{"compound": "Sn–O bond cleavage in Sn(OH)3-OSn(OH)3 (a cluster model of SnO2) by HF together with H3O⁺ in aqueous solution", "system": "extra explicit H2O: 3, etchant: 1 mol/L, preassociated, pathway: metal binds incoming ligand first", "method": "LC-ωPBE-D3(BJ)/SMD//B3LYP-D4", "remark": "this method missed its lab check; the metal has fewer neighbors than in many solids, so may react far more easily than its film; the metal may hold too few waters; ωB97M-V's barriers on metals are below measured ones; forms with a further bridge, which can be much lower, were left out", "overall free-energy barrier ΔG‡ (25 °C, largest climb from the reactants or any earlier minimum) [kJ mol⁻¹]": 45.1, "base-10 logarithm of the per-bond Eyring rate in s⁻¹ at 25 °C and a pre-associated etchant concentration of 1 mol L⁻¹": 4.9}
{"compound": "conversion of surface-bound cyclo[C(CC)CHCHC(CH)CHCH] to cyclo[C(C)CHCHC(CC)CHCH] by O adatoms, with OH* as co-product, on Ru(0001)", "method": "rev-vdW-DF2", "remark": "this method missed its lab check", "energy barrier measured from the isolated adsorbed reactants [eV]": 1.51}
{"compound": "ScAl7N8", "space_group": "Cm", "system": "Fe on Sc's site, an ordered alloy", "method": "r2SCAN with HSE06 band edges", "remark": "such peaks were too low in GaN; this method missed its lab check on levels", "peak photon energy emitted if hole capture by the -1 charge state is radiative [eV]": 3.32}
{"compound": "reaction Rh(CH3C(O)CHC(CH2)O)(acac)2* → Rh(acac)2* + CH3C(O)CHC(CH2)O* on Rh(211)", "system": "acac: acetylacetonate", "method": "harmonic transition-state theory on optB88-vdW//rev-vdW-DF2", "remark": "the same calculation in rev-vdW-DF2 missed its lab check on barriers", "log10 of the rate constant of the forward reaction in s⁻¹ at 200 °C": 6.7, "log10 of the rate constant of the forward reaction in s⁻¹ at 300 °C": 8.2, "log10 of the rate constant of the forward reaction in s⁻¹ at 400 °C": 9.2, "log10 of the reverse rate constant in s⁻¹ at 300 °C, per site at unit coverages": 1.7}